First-principles data

r2SCAN gives LaAg7Al5 [Imm2, orthorhombic] a number of 5d electrons per lanthanum atom in filled states of 2.5, an occupied La 5d band centre relative to E_F of -2.30 eV, a number of 4f electrons per lanthanum atom in filled states of 0.1, an occupied La 4f band centre relative to E_F of -2.44 eV, a number of 4d electrons per silver atom in filled states of 9.8 and an occupied Ag 4d band centre relative to E_F of -5.42 eV.
r2SCAN gives Sr2Pt4Ga3Si [P-4m2, tetragonal] a volume per atom of 19.4 A^3/atom.
r2SCAN+rVV10 shifted to the HSE06 gap predicts that C14H11N5 [P-1, triclinic] has a refractive index at 589 nm in a direction 33° from the b axis of 1.57, a refractive index at 589 nm at 51° to the c axis of 2.09 and a refractive index for 589 nm light polarised at an angle of 37° to the a-axis of 2.13.
r2SCAN predicts that LaMg2PtGe [I4mm, tetragonal] has a main component V_zz of the EFG tensor at La of 13.0 ×10²¹ V/m², an EFG asymmetry parameter η at the La site of 0.00, a magnitude of C_Q(La) of 64.9 MHz, a highest zero-field quadrupole resonance frequency of the La nuclei of 13.9 MHz, a main component V_zz of the EFG tensor at Mg of 0.96 ×10²¹ V/m² and an EFG asymmetry parameter η at the Mg site of 0.36.
r2SCAN predicts that Mg6AuIn [P-6m2] has a number of 5d electrons per gold atom in filled states of 9.8, an occupied Au 5d band centre relative to E_F of -4.95 eV, a number of 5s electrons per indium atom in filled states of 1.7, an occupied In 5s band centre relative to E_F of -6.02 eV, a number of 5p electrons per indium atom in filled states of 3.8 and an occupied In 5p band centre relative to E_F of -2.82 eV.
r2SCAN gives Ti2NbGa4 [I4/mmm] a shortest Ga–Ga bond length of 2.52 angstrom, a Ti–Ga nearest-neighbor distance of 2.68 angstrom and a Nb–Ga nearest-neighbor distance of 2.75 angstrom.
r2SCAN+rVV10 shifted to the HSE06 gap gives Rb5As2Br2 [Cmce, orthorhombic] a calculated energy difference ΔE (absorption onset minus band gap) of 0.72 eV, a direct absorption edge (α = 10 μm⁻¹) of 1.40 eV, a direct optical absorption coefficient α at λ = 589 nm of 0.41 per μm and a theoretical maximum power conversion efficiency of a 0.5 μm thick solar cell from direct absorption of 6.6 %.
r2SCAN+rVV10 gives AgHgCl [Pmn2_1, orthorhombic] a conduction-band effective mass of 0.23 m_e.